## GaN(0001) with H background coverage around the reaction site, reaction N2H4(g) + CH3* → N2H3* + CH4(g) (exchange with a surface group; the molecule's H atom bonds to the surface group's C atom, and the rest of the molecule stays on the surface) at a surface Ga atom, θ_H = 0.75 ML, neighbouring Ga site occupied by H, cell area 1.05 nm²
r2SCAN+rVV10 results
TS distance between the H and C atoms that become bonded: 1.39 Å
TS bond length of the N–H bond that is cleaved: 1.40 Å
TS bond length of the Ga–C bond that is cleaved: 2.21 Å
lower bound on the magnitude of the imaginary frequency at the transition state: 1341 cm-1

## H-saturated Si(100)-2×1 (two H per dimer, one on each Si), reaction Si-H* + Zr(MeCp)2Me(OMe) → Si-Zr(MeCp)2(OMe)* + CH4 (ligand exchange on a hydrogen-ended surface), A_cell = 1.18 nm²
r2SCAN+rVV10 results
remark: crowded by its periodic images
saddle-point distance R(H···C) of the bond formed in the reaction: 1.43 Å
saddle-point distance R(Zr···Si) of the bond formed in the reaction: 3.45 Å
TS bond length of the scissile Si-H bond: 1.85 Å
TS bond length of the scissile Zr-C bond: 2.52 Å
transition-state ν_imag (lower bound): 1056 cm-1

## H-passivated Ge(111), one H per top Ge, reaction Ge-H* + InMe3 → Ge-InMe2* + CH4 (ligand exchange on a hydrogen-ended surface), in-plane supercell area 1.25 nm²
r2SCAN+rVV10 results
TS distance between the H and C atoms that become bonded: 1.65 Å
TS distance between the In and Ge atoms that become bonded: 3.09 Å
TS bond length of the Ge–H bond that is cleaved: 1.83 Å
TS bond length of the In–C bond that is cleaved: 2.36 Å
lower bound on the magnitude of the imaginary frequency at the transition state: 1033 cm-1